{"compound": "calcium yttrium tin oxide (CaY₂SnO₆)", "space_group": "R3", "method": "r2SCAN", "powder d [pm/V]": 0.76, "largest d with pump and harmonic polarised alike [pm/V]": 1.13, "Miller ratio [pm/V]": 0.036}
{"compound": "AsGa₃O₇", "space_group": "R3m", "method": "r2SCAN", "powder d [pm/V]": 0.43, "largest d with pump and harmonic polarised alike [pm/V]": 0.68, "Miller ratio [pm/V]": 0.029}
{"compound": "potassium copper vanadium sulfide (KCu₂VS₄)", "space_group": "Ama2", "method": "r2SCAN", "powder d [pm/V]": 9.58, "largest d with pump and harmonic polarised alike [pm/V]": 16.3, "Miller ratio [pm/V]": 0.099}
{"compound": "MoO₇SeZn₂", "space_group": "P2₁", "method": "r2SCAN", "powder d [pm/V]": 0.94, "largest d with pump and harmonic polarised alike [pm/V]": 1.42, "Miller ratio [pm/V]": 0.056}
{"compound": "Ba₅OS₄", "space_group": "I4", "method": "r2SCAN", "powder d [pm/V]": 2.50, "largest d with pump and harmonic polarised alike [pm/V]": 6.13, "Miller ratio [pm/V]": 0.065}
{"compound": "Ag₂Ga₂STe₃", "space_group": "C2", "method": "r2SCAN", "powder d [pm/V]": 83.5, "largest d with pump and harmonic polarised alike [pm/V]": 116, "Miller ratio [pm/V]": 0.164}
{"compound": "BBe₂F₂O₃Rb", "space_group": "R32", "method": "r2SCAN", "powder d [pm/V]": 0.36, "largest d with pump and harmonic polarised alike [pm/V]": 0.52, "Miller ratio [pm/V]": 0.229}
{"compound": "HLiO₃PTl", "space_group": "C2", "method": "r2SCAN", "powder d [pm/V]": 2.51, "largest d with pump and harmonic polarised alike [pm/V]": 3.59, "Miller ratio [pm/V]": 0.191}
{"compound": "zinc beryllium oxide (ZnBeO₂)", "space_group": "I4̄2d", "method": "r2SCAN", "powder d [pm/V]": 0.94, "largest d with pump and harmonic polarised alike [pm/V]": 1.28, "Miller ratio [pm/V]": 0.055}
{"compound": "hexagonal HgO", "method": "r2SCAN", "powder d [pm/V]": 9.26, "largest d with pump and harmonic polarised alike [pm/V]": 13.4, "Miller ratio [pm/V]": 0.088}
{"compound": "As₂Ba₄O", "space_group": "I4mm", "method": "r2SCAN", "powder d [pm/V]": 19.1, "largest d with pump and harmonic polarised alike [pm/V]": 31.0, "Miller ratio [pm/V]": 0.065}
{"compound": "ordered Ga₀.₂₅Al₀.₇₅As", "space_group": "P4̄3m", "experiment": "Ga0.25Al0.75As (alloy, F-43m): refractive index = 3.027 (film, at 1550 nm, m-line grating coupling)", "method": "r2SCAN", "powder d [pm/V]": 34.2, "largest d with pump and harmonic polarised alike [pm/V]": 46.7, "refractive index": 2.994, "Miller ratio [pm/V]": 0.068}
{"compound": "Ga2AlAsSe3", "space_group": "Cm", "method": "r2SCAN", "powder d [pm/V]": 27.7, "largest d with pump and harmonic polarised alike [pm/V]": 42.6, "Miller ratio [pm/V]": 0.110}
{"compound": "calcium zinc arsenide (Ca₂ZnAs₂)", "space_group": "Cmc2₁", "method": "r2SCAN", "powder d [pm/V]": 13.4, "largest d with pump and harmonic polarised alike [pm/V]": 29.9, "Miller ratio [pm/V]": 0.024}
{"compound": "half-Heusler PdSbSc", "method": "r2SCAN", "powder d [pm/V]": 183, "largest d with pump and harmonic polarised alike [pm/V]": 250, "refractive index": 4.026, "Miller ratio [pm/V]": 0.052}
{"compound": "Y3TaO7", "space_group": "C2221", "method": "r2SCAN", "powder d [pm/V]": 0.13, "largest d with pump and harmonic polarised alike [pm/V]": 0.18, "Miller ratio [pm/V]": 0.004}
{"compound": "monoclinic Ga₂S₃", "space_group": "Cc", "method": "r2SCAN", "powder d [pm/V]": 18.3, "largest d with pump and harmonic polarised alike [pm/V]": 27.4, "Miller ratio [pm/V]": 0.192}
{"compound": "BCl₄KO₁₂S₄", "space_group": "Cc", "method": "r2SCAN", "powder d [pm/V]": 0.22, "largest d with pump and harmonic polarised alike [pm/V]": 0.35, "Miller ratio [pm/V]": 0.127}
{"compound": "ordered Cd₀.₂₅Zn₀.₇₅Se", "space_group": "Amm2", "method": "r2SCAN", "powder d [pm/V]": 20.1, "largest d with pump and harmonic polarised alike [pm/V]": 29.1, "Miller ratio [pm/V]": 0.123}
{"compound": "copper beryllium gallium selenide (CuBeGaSe₃)", "space_group": "Cm", "method": "r2SCAN", "powder d [pm/V]": 23.0, "largest d with pump and harmonic polarised alike [pm/V]": 44.5, "Miller ratio [pm/V]": 0.077}
{"compound": "TiCoBi intermetallic", "space_group": "F4̄3m", "method": "r2SCAN", "powder d [pm/V]": 14.4, "largest d with pump and harmonic polarised alike [pm/V]": 19.7, "refractive index": 4.517, "Miller ratio [pm/V]": 0.002}
{"compound": "lanthanum platinum gallium oxide (La₃PtGa₅O₁₄)", "space_group": "P321", "method": "r2SCAN", "powder d [pm/V]": 1.94, "largest d with pump and harmonic polarised alike [pm/V]": 2.81, "Miller ratio [pm/V]": 0.065}
{"compound": "GeH₂O₄Sr", "space_group": "I4̄2d", "method": "r2SCAN", "powder d [pm/V]": 0.49, "largest d with pump and harmonic polarised alike [pm/V]": 0.67, "Miller ratio [pm/V]": 0.068}
{"compound": "MgZnSe2", "space_group": "P-4m2", "method": "r2SCAN", "powder d [pm/V]": 7.73, "largest d with pump and harmonic polarised alike [pm/V]": 10.6, "Miller ratio [pm/V]": 0.104}